| Formula | Space group | System | Theory | Remark | Eb of the most stable configuration found (Eb > 0 for attraction) [eV] |
|---|---|---|---|---|---|
| Cu | Fm-3m | Rh_Cu-O_i pair, 108-site supercell | RPBE on rescaled r2SCAN geometries | not checked against measurements | 0.001 |